Calculations on cubic ScHgZnAl [F-43m, #216] with HSE yield a volume of 18 A^3/atom.
Calculations on Ta7Ir [Pm-3] with OFR2 yield a volume of 17 A^3/atom.
Calculations on monoclinic Rb2KInI4 [P2/m, #10] with r²SCAN yield a ΔHf of -1.5 eV per atom.
With r²SCAN, we obtain for tetragonal CuIn3Sb2Te2 [P-4m2, #115] (-3% uniaxial strain along [100]) a lattice parameter c of 12.90 Å, a crystallographic density Dx of 5.816 g/cm³, an average distance from each atom to its closest neighbor of 2.726 Å, a shortest Cu–X distance (X in the first shell) of 2.593 Å, a maximum distance from Cu to its first-shell neighbors of 2.615 Å and an average transverse strain of 0.887 %.